Simulation summary

## CaBaAsF, (101) film, about 8 Å thick (on the ordered crystal's own axes)
HSE06 results
theoretical bandgap energy: 1.97 eV

## Cu3VS3Se (R3m), As substituting for S, 1 in 12
r2SCAN results
theoretical largest spacing between adjacent energy levels near the Fermi level: 0.918 eV
theoretical E_LUMO − E_HOMO: 0.000 eV

## monoclinic Pd5Zn intermetallic (C2/m)
SG4 results
cell volume per atom: 14.3 A^3/atom

## (100) tetragonal BiSr4Te2Br surface (I4/mmm), 9.9 Å film
HSE06 results
CBM depth below vacuum: 2.14 eV

## YIn3Ir4O14 (R-3m)
SevenNet-l3i5 (machine-learned potential) results
B0: 186 GPa

## hexagonal ScZnIn intermetallic (P-62m)
PBEsol results
lowest Γ-point phonon frequency excluding acoustic modes (imaginary reported as negative): 78.27 cm-1

## trigonal Hf6CO2 (P-31m)
r2SCAN results
cell volume per atom: 15.6 A^3/atom

## tetragonal red lead, germanium atom occupying a lead lattice site (Ge(Pb)) (6-fold site), 1 in 12
r2SCAN results
theoretical largest spacing between adjacent energy levels near the Fermi level: 1.483 eV
theoretical E_LUMO − E_HOMO: 1.483 eV
experimental value: undoped Pb3O4 (red lead, P42/mbc): band gap 2.14 eV